Task: estimate the scalar-relativistic CCSD(T) result for an isolated pair of neutral Ca and Rh atoms (lowest electronic state found, head-on collision, by centre-of-mass energy) (remark: not checked against measurements).
Answer: distance of closest approach at 10 eV 1.452 Å, distance of closest approach at 30 eV 1.262 Å, distance of closest approach at 100 eV 1.019 Å, distance of closest approach at 300 eV 0.804 Å, distance of closest approach at 1000 eV 0.582 Å and distance of closest approach at 3000 eV 0.398 Å

Task: estimate the scalar-relativistic ωB97M-V result for an isolated neutral Ti–Hf atom pair (lowest-energy state found, zero impact parameter, as a function of c.m. collision energy) (remark: not checked against measurements).
Answer: distance of closest approach at 300 eV 0.835 Å, distance of closest approach at 1000 eV 0.615 Å and distance of closest approach at 3000 eV 0.4406 Å

Q: What does scalar-relativistic PBE0 give for an isolated neutral Y–Pt atom pair (lowest-energy state found, zero impact parameter, as a function of c.m. collision energy) (remark: not checked against measurements)?
A: The distance of closest approach at 300 eV is 0.953 Å, the distance of closest approach at 1000 eV is 0.716 Å and the distance of closest approach at 3000 eV is 0.524 Å.

Task: estimate the scalar-relativistic MP2 result for an isolated neutral B–Ag atom pair (lowest-energy state found, zero impact parameter, as a function of c.m. collision energy) (remark: not checked against measurements).
Answer: distance of closest approach at 1 eV 1.477 Å, distance of closest approach at 3 eV 1.392 Å, distance of closest approach at 10 eV 1.225 Å, distance of closest approach at 30 eV 1.023 Å, distance of closest approach at 100 eV 0.796 Å and distance of closest approach at 300 eV 0.597 Å

Q: What does scalar-relativistic PBE0 give for an isolated neutral Cl–Zn atom pair (lowest-energy state found, zero impact parameter, as a function of c.m. collision energy) (remark: not checked against measurements)?
A: The distance of closest approach at 1 eV is 1.653 Å, the distance of closest approach at 3 eV is 1.570 Å, the distance of closest approach at 10 eV is 1.405 Å, the distance of closest approach at 30 eV is 1.192 Å, the distance of closest approach at 100 eV is 0.920 Å and the distance of closest approach at 300 eV is 0.701 Å.

Q: What does scalar-relativistic Hartree-Fock give for an isolated neutral Rb–I atom pair (lowest-energy state found, zero impact parameter, as a function of c.m. collision energy) (remark: not checked against measurements)?
A: The distance of closest approach at 1 eV is 2.375 Å, the distance of closest approach at 3 eV is 2.247 Å, the distance of closest approach at 10 eV is 1.987 Å, the distance of closest approach at 30 eV is 1.646 Å, the distance of closest approach at 100 eV is 1.271 Å and the distance of closest approach at 300 eV is 0.964 Å.

Task: estimate the scalar-relativistic Hartree-Fock result for an isolated neutral Nb–Sb atom pair (lowest-energy state found, zero impact parameter, as a function of c.m. collision energy) (remark: not checked against measurements).
Answer: distance of closest approach at 1 eV 2.274 Å, distance of closest approach at 3 eV 2.114 Å, distance of closest approach at 10 eV 1.838 Å, distance of closest approach at 30 eV 1.557 Å, distance of closest approach at 100 eV 1.240 Å and distance of closest approach at 300 eV 0.956 Å

Q: What does scalar-relativistic r²SCAN give for an isolated neutral F–Br atom pair (lowest-energy state found, zero impact parameter, as a function of c.m. collision energy) (remark: not checked against measurements)?
A: The distance of closest approach at 1000 eV is 0.4297 Å and the distance of closest approach at 3000 eV is 0.2806 Å.